DFT results

compound	symmetry	functional	result
HgMgP₄Sn₂	I4̄	r2SCAN+rVV10 and r2SCAN	maximum longitudinal piezoelectric coefficient e_33* 0.15 C/m²; largest longitudinal piezoelectric modulus d 1.8 pC/N; largest shear component of the piezoelectric strain tensor 3.5 pC/N; magnitude of d_h 0.0 pC/N; longitudinal g_max 14.6 mV m/N; maximum k_t² 0.1 %
magnesium dititanate	Cmc2₁	r2SCAN meta-GGA	maximum longitudinal piezoelectric coefficient e_33* 1.02 C/m²; largest longitudinal piezoelectric modulus d 3.6 pC/N; largest shear component of the piezoelectric strain tensor 11.9 pC/N; magnitude of d_h 1.2 pC/N; longitudinal g_max 10.3 mV m/N; maximum k_t² 0.7 %
4H-stannic sulfide	-	r2SCAN+rVV10 and r2SCAN	maximum longitudinal piezoelectric coefficient e_33* 0.05 C/m²; largest longitudinal piezoelectric modulus d 2.5 pC/N; largest shear component of the piezoelectric strain tensor 6.0 pC/N; magnitude of d_h 0.7 pC/N; longitudinal g_max 25.3 mV m/N; maximum k_t² 0.1 %
CdN₃O₆Tl	R3	r2SCAN meta-GGA	maximum longitudinal piezoelectric coefficient e_33* 0.22 C/m²; largest longitudinal piezoelectric modulus d 6.2 pC/N; largest shear component of the piezoelectric strain tensor 11.8 pC/N; magnitude of d_h 4.8 pC/N; longitudinal g_max 63.9 mV m/N; maximum k_t² 0.8 %
CdMgTe₂	R3m	r2SCAN+rVV10 and r2SCAN	maximum longitudinal piezoelectric coefficient e_33* 0.16 C/m²; largest longitudinal piezoelectric modulus d 4.2 pC/N; largest shear component of the piezoelectric strain tensor 6.9 pC/N; magnitude of d_h 0.2 pC/N; longitudinal g_max 55.4 mV m/N; maximum k_t² 0.5 %
B₁₀La₂O₁₉Y	C2	DFT (PBEsol)	maximum longitudinal piezoelectric coefficient e_33* 0.37 C/m²; largest longitudinal piezoelectric modulus d 2.2 pC/N; largest shear component of the piezoelectric strain tensor 4.9 pC/N; magnitude of d_h 1.2 pC/N; longitudinal g_max 26.4 mV m/N; maximum k_t² 0.7 %
F₇SmZr	P2₁	r2SCAN meta-GGA	maximum longitudinal piezoelectric coefficient e_33* 0.27 C/m²; maximum k_t² 0.7 %; maximum effective transverse piezoelectric coefficient e_31,f 0.12 C/m²; highest figure of merit for piezoelectric energy harvesting 0.23 GPa
AsGe₂P₃Zn₂	C2	r2SCAN meta-GGA	maximum longitudinal piezoelectric coefficient e_33* 0.12 C/m²; largest longitudinal piezoelectric modulus d 0.8 pC/N; largest shear component of the piezoelectric strain tensor 1.7 pC/N; magnitude of d_h 0.4 pC/N; longitudinal g_max 7.3 mV m/N; maximum k_t² 0.1 %
FeNiO₃	R3	r2SCAN+U and HSE06	maximum longitudinal piezoelectric coefficient e_33* 0.41 C/m²; largest longitudinal piezoelectric modulus d 2.2 pC/N; largest shear component of the piezoelectric strain tensor 4.4 pC/N; magnitude of d_h 0.5 pC/N; longitudinal g_max 15.9 mV m/N; maximum k_t² 0.4 %
Ba₄P₄Ti	P4̄3n	r2SCAN+rVV10 and r2SCAN	maximum longitudinal piezoelectric coefficient e_33* 0.14 C/m²; largest longitudinal piezoelectric modulus d 4.3 pC/N; largest shear component of the piezoelectric strain tensor 7.5 pC/N; magnitude of d_h 0.0 pC/N; longitudinal g_max 26.9 mV m/N; maximum k_t² 0.2 %
BiF₇Si	P2₁	r2SCAN meta-GGA	maximum longitudinal piezoelectric coefficient e_33* 0.66 C/m²; largest longitudinal piezoelectric modulus d 10.2 pC/N; largest shear component of the piezoelectric strain tensor 9.4 pC/N; magnitude of d_h 9.4 pC/N; longitudinal g_max 100 mV m/N; maximum k_t² 6.1 %
GdCr3(BO3)4	R32	r2SCAN+U and HSE06	maximum longitudinal piezoelectric coefficient e_33* 0.67 C/m²; largest longitudinal piezoelectric modulus d 6.1 pC/N; largest shear component of the piezoelectric strain tensor 15.2 pC/N; magnitude of d_h 0.0 pC/N; longitudinal g_max 60.3 mV m/N; maximum k_t² 1.3 %
Ho3CuGeS7	P63	r2SCAN meta-GGA	maximum longitudinal piezoelectric coefficient e_33* 1.69 C/m²; largest longitudinal piezoelectric modulus d 63.2 pC/N; largest shear component of the piezoelectric strain tensor 66.6 pC/N; magnitude of d_h 20.1 pC/N; longitudinal g_max 247 mV m/N; maximum k_t² 24.4 %
stannum indium sulfide	R3m	r2SCAN meta-GGA	maximum longitudinal piezoelectric coefficient e_33* 0.20 C/m²; largest longitudinal piezoelectric modulus d 2.9 pC/N; largest shear component of the piezoelectric strain tensor 4.5 pC/N; magnitude of d_h 0.5 pC/N; longitudinal g_max 24.5 mV m/N; maximum k_t² 0.3 %
BiO₆SbTi	P312	r2SCAN meta-GGA	maximum longitudinal piezoelectric coefficient e_33* 0.37 C/m²; largest longitudinal piezoelectric modulus d 4.5 pC/N; largest shear component of the piezoelectric strain tensor 13.6 pC/N; magnitude of d_h 0.0 pC/N; longitudinal g_max 12.6 mV m/N; maximum k_t² 0.1 %
rhombohedral perovskite cesium triiodogermanate	-	r2SCAN+rVV10 and r2SCAN	maximum longitudinal piezoelectric coefficient e_33* 0.74 C/m²; largest longitudinal piezoelectric modulus d 32.5 pC/N; largest shear component of the piezoelectric strain tensor 54.8 pC/N; magnitude of d_h 33.3 pC/N; longitudinal g_max 210 mV m/N; maximum k_t² 13.9 %
AlGaSe₆Zn₃	R3	r2SCAN meta-GGA	maximum longitudinal piezoelectric coefficient e_33* 0.11 C/m²; largest longitudinal piezoelectric modulus d 1.8 pC/N; largest shear component of the piezoelectric strain tensor 3.1 pC/N; magnitude of d_h 1.6 pC/N; longitudinal g_max 22.3 mV m/N; maximum k_t² 0.2 %
Ga₂MnS₃Te	P1	r2SCAN and HSE06	maximum longitudinal piezoelectric coefficient e_33* 0.21 C/m²; largest longitudinal piezoelectric modulus d 4.0 pC/N; largest shear component of the piezoelectric strain tensor 8.4 pC/N; magnitude of d_h 1.0 pC/N; longitudinal g_max 48.0 mV m/N; maximum k_t² 0.6 %
Cd₄SeTe₃	Pmm2	r2SCAN+rVV10 and r2SCAN	maximum longitudinal piezoelectric coefficient e_33* 0.14 C/m²; largest longitudinal piezoelectric modulus d 3.4 pC/N; largest shear component of the piezoelectric strain tensor 6.0 pC/N; magnitude of d_h 0.1 pC/N; longitudinal g_max 36.4 mV m/N; maximum k_t² 0.3 %
calciotantite (CaO₁₁Ta₄)	-	r2SCAN meta-GGA	maximum longitudinal piezoelectric coefficient e_33* 0.00 C/m²; largest longitudinal piezoelectric modulus d 0.0 pC/N; largest shear component of the piezoelectric strain tensor 3.0 pC/N; magnitude of d_h 0.0 pC/N; longitudinal g_max 0.0 mV m/N; maximum k_t² 0.0 %
As₂PtSi₃	P1	r2SCAN meta-GGA	maximum longitudinal piezoelectric coefficient e_33* 0.53 C/m²; largest longitudinal piezoelectric modulus d 2.6 pC/N; largest shear component of the piezoelectric strain tensor 4.1 pC/N; magnitude of d_h 0.8 pC/N; longitudinal g_max 13.7 mV m/N; maximum k_t² 0.6 %
15R-carborundum	R3m	r2SCAN meta-GGA	maximum longitudinal piezoelectric coefficient e_33* 0.07 C/m²; largest longitudinal piezoelectric modulus d 0.1 pC/N; largest shear component of the piezoelectric strain tensor 0.1 pC/N; magnitude of d_h 0.1 pC/N; longitudinal g_max 1.5 mV m/N; maximum k_t² 0.0 %
lutetium metaphosphate	Cc	r2SCAN meta-GGA	maximum longitudinal piezoelectric coefficient e_33* 0.16 C/m²; largest longitudinal piezoelectric modulus d 3.0 pC/N; largest shear component of the piezoelectric strain tensor 4.3 pC/N; magnitude of d_h 3.7 pC/N; longitudinal g_max 62.1 mV m/N; maximum k_t² 1.0 %
Al₃Ca₃O₁₄SbSi₂	P321	r2SCAN meta-GGA	maximum longitudinal piezoelectric coefficient e_33* 0.37 C/m²; largest longitudinal piezoelectric modulus d 4.3 pC/N; largest shear component of the piezoelectric strain tensor 10.0 pC/N; magnitude of d_h 0.0 pC/N; longitudinal g_max 34.1 mV m/N; maximum k_t² 0.7 %
NiSi3P4	I-42m	r2SCAN meta-GGA	maximum longitudinal piezoelectric coefficient e_33* 0.69 C/m²; largest longitudinal piezoelectric modulus d 3.9 pC/N; largest shear component of the piezoelectric strain tensor 7.3 pC/N; magnitude of d_h 0.0 pC/N; longitudinal g_max 23.2 mV m/N; maximum k_t² 1.2 %
Ag₂BeGeO₄	I4̄	r2SCAN meta-GGA	maximum longitudinal piezoelectric coefficient e_33* 0.32 C/m²; largest longitudinal piezoelectric modulus d 5.0 pC/N; largest shear component of the piezoelectric strain tensor 10.4 pC/N; magnitude of d_h 0.0 pC/N; longitudinal g_max 52.9 mV m/N; maximum k_t² 0.6 %
Mn₃O₈Ti	P6₃mc	r2SCAN+U and HSE06	maximum longitudinal piezoelectric coefficient e_33* 0.74 C/m²; largest longitudinal piezoelectric modulus d 3.1 pC/N; largest shear component of the piezoelectric strain tensor 5.2 pC/N; magnitude of d_h 4.3 pC/N; longitudinal g_max 18.0 mV m/N; maximum k_t² 1.4 %
BeCd₄Te₅	I4̄	r2SCAN+rVV10 and r2SCAN	maximum longitudinal piezoelectric coefficient e_33* 0.09 C/m²; largest longitudinal piezoelectric modulus d 2.0 pC/N; largest shear component of the piezoelectric strain tensor 3.9 pC/N; magnitude of d_h 0.0 pC/N; longitudinal g_max 21.9 mV m/N; maximum k_t² 0.1 %
SrHfSi3O9	P-6c2	r2SCAN meta-GGA	maximum longitudinal piezoelectric coefficient e_33* 0.09 C/m²; largest longitudinal piezoelectric modulus d 0.8 pC/N; largest shear component of the piezoelectric strain tensor 1.6 pC/N; magnitude of d_h 0.0 pC/N; longitudinal g_max 10.7 mV m/N; maximum k_t² 0.1 %
silver lanthanum double molybdate	I4̄	r2SCAN meta-GGA	maximum longitudinal piezoelectric coefficient e_33* 0.20 C/m²; largest longitudinal piezoelectric modulus d 4.7 pC/N; largest shear component of the piezoelectric strain tensor 10.6 pC/N; magnitude of d_h 0.0 pC/N; longitudinal g_max 40.5 mV m/N; maximum k_t² 0.3 %
Ag₂BaS₄Zr	I222	r2SCAN+rVV10 and r2SCAN	maximum longitudinal piezoelectric coefficient e_33* 0.19 C/m²; largest longitudinal piezoelectric modulus d 9.2 pC/N; largest shear component of the piezoelectric strain tensor 26.7 pC/N; magnitude of d_h 0.0 pC/N; longitudinal g_max 80.2 mV m/N; maximum k_t² 0.6 %
strontium tantalum oxynitride	Cc	r2SCAN meta-GGA	maximum longitudinal piezoelectric coefficient e_33* 7.30 C/m²; largest longitudinal piezoelectric modulus d 31.0 pC/N; largest shear component of the piezoelectric strain tensor 48.2 pC/N; magnitude of d_h 32.3 pC/N; longitudinal g_max 34.0 mV m/N; maximum k_t² 24.7 %